{"compound": "orthorhombic Li2PtO2", "space_group": "Immm", "method": "Boltzmann equation in r2SCAN", "fraction of the phonon thermal conductivity carried by interband tunneling at room temperature (r2SCAN BTE) [%]": 2.07, "lattice thermal conductivity anisotropy ratio κ_max/κ_min at room temperature (BTE, r2SCAN)": 3.64, "smallest principal value of the lattice thermal conductivity tensor at room temperature calculated with the r²SCAN functional [W m⁻¹ K⁻¹]": 7.31, "average phonon broadening relative to mode frequency at room temperature from the BTE with the r2SCAN functional [%]": 3.50, "average κ_L at room temperature (BTE, r2SCAN) [W m⁻¹ K⁻¹]": 14.36}
{"compound": "olivine-type Mg2SiS4", "system": "temperature: 300, mass of: Si, mass: 72.6", "method": "Boltzmann equation in r2SCAN+rVV10, with Si's mass set to 72.6", "relative coherence contribution to the lattice thermal conductivity at room temperature (BTE, r2SCAN, one element's mass changed) [%]": 7.93, "four-phonon scattering fraction for heat-carrying modes at room temperature from the Boltzmann transport equation with r2SCAN and an altered atomic mass for one element [%]": 4.6, "phonon mean free path at 50% cumulative lattice thermal conductivity at room temperature (BTE, r2SCAN, one element's mass changed) [nm]": 42.1, "r2SCAN phonon thermal conductivity in the a direction at room temperature from Boltzmann transport theory with one element's mass artificially altered [W m⁻¹ K⁻¹]": 3.50, "b-direction κ_ph at room temperature from the Peierls–Boltzmann equation at the r²SCAN level, with one element assigned a different atomic mass [W m⁻¹ K⁻¹]": 4.81, "κ_L along c at room temperature (r2SCAN BTE, mass of one atomic species changed) [W m⁻¹ K⁻¹]": 6.62}
{"compound": "Zn2SiO4", "space_group": "Pnma", "method": "HSE06", "remark": "without LO-TO splitting", "top zone-centre optical mode [cm⁻¹]": 960}
{"compound": "tetragonal AgIn3As2Te2", "space_group": "P-4m2", "method": "r²SCAN", "magnetic moment [μB per atom]": 0.00}
{"compound": "M'-thulium tantalate", "method": "the Bethe-Salpeter equation for an X-ray absorption spectrum (on r2SCAN's bands)", "Bethe–Salpeter O 1s photoabsorption cross section at the lowest-energy peak [Mb]": 1.86}
{"compound": "Bi3ScS6", "space_group": "P21/m", "method": "HSE06", "volume [A^3/atom]": 25.3}
{"compound": "gadolinium aluminate perovskite", "method": "r²SCAN", "site magnetic moment (max.) [Bohr magnetons]": 6.87, "magnetization [T]": 0.00, "energy gain of the FM state over the most stable alternative spin configuration [meV per magnetic atom]": -2, "observed": "ordered moment = 6.1 μB (for Gd, below 0.83 of the Néel temperature, neutron diffraction)"}
{"compound": "monoclinic Al2Ge2O7", "space_group": "C2/c", "method": "derived from AMSET without the carriers' screening of phonons (r2SCAN's bands fitted to HSE06's, with spin-orbit coupling), and from the phonons' Boltzmann equation (r2SCAN)", "maximum n-type thermoelectric figure of merit at 900 K (κ_L scaled from 300 K)": 0.049}
{"compound": "orthorhombic Nb5Sn", "space_group": "Cmmm", "system": "(131) surface plane", "method": "r²SCAN", "surface energy σ [J m-2]": 1.98}
{"compound": "monoclinic Li2In2GeS6", "space_group": "Cc", "method": "r2SCAN+rVV10", "modulus of elasticity in shear [GPa]": 19, "modulus of elasticity [GPa]": 47}
{"compound": "hexagonal Hf2TaMn3", "space_group": "P6_3/mmc", "method": "PBEsol", "modulus of elasticity in shear [GPa]": 65, "modulus of elasticity [GPa]": 174}
{"compound": "cubic Hf3Ni3Sb4", "space_group": "I-43d", "method": "DD-RSH-CAM with spin-orbit coupling", "calculated E_g^dir − E_g (DD-RSH-CAM) [eV]": 0.27}